DFT results

* FeNiRh (space group I4mm, No. 107): r2SCAN+SOC orbital moment per Fe atom (M ∥ c) 0.057 μB, orbital moment per Rh atom (M ∥ c) 0.060 μB, μ_orb of Fe (spins ∥ a) 0.052 μB, μ_orb of Rh (spins ∥ a) 0.066 μB
* Co₃Sc₂ (space group Immm, No. 71): r2SCAN+SOC orbital moment per Sc atom (M ∥ c) -0.007 μB
* MnFeP2 (space group Pmc21): r2SCAN+SOC μ_orb of Mn (spins ∥ a) 0.023 μB, μ_orb of Fe (spins ∥ a) 0.027 μB, orbital moment per Mn atom (M ∥ c) 0.014 μB, orbital moment per Fe atom (M ∥ c) 0.021 μB
* CuFeIn₂Ir₂Ti₂ (space group P4̄m2, No. 115): r2SCAN+SOC orbital moment per Fe atom (M ∥ c) 0.074 μB, μ_orb of Fe (spins ∥ a) 0.070 μB
* Fe4Si (space group I4/m): r2SCAN+SOC orbital moment per Fe atom (M ∥ c) 0.056 μB, orbital moment per Si atom (M ∥ c) -0.003 μB, μ_orb of Fe (spins ∥ a) 0.061 μB, μ_orb of Si (spins ∥ a) -0.003 μB
* Al₃Mg₂Mn (space group Cmcm, No. 63): r2SCAN+SOC orbital moment per Mn atom (M ∥ c) 0.021 μB, μ_orb of Mn (spins ∥ a) 0.019 μB
* Hf2CrSi2 (space group C2/m): r2SCAN+SOC local orbital moment on Cr with [0.87 0 1] as the spin quantisation axis -0.036 μB
* Al₃CoIr₂ (space group P4/mmm, No. 123): r2SCAN+SOC orbital moment per Ir atom (M ∥ c) 0.006 μB, μ_orb of Co (spins ∥ a) 0.022 μB, μ_orb of Ir (spins ∥ a) 0.010 μB